How well do first-principles methods describe 1T-Sc2CCl2?

Lattice constant a
- calculated, r2SCAN+rVV10: 3.427 Å
- calculated, rVV10: 3.452 Å
- calculated, r2SCAN+D3(BJ): 3.424 Å
- expt.: 3.4 Å (Ta2S2C type, X-ray diffraction)

Lattice constant c
- calculated, r2SCAN+D3(BJ): 8.85 Å
- calculated, rVV10: 8.859 Å
- calculated, r2SCAN+rVV10: 8.863 Å
- expt.: 8.858 Å (1T)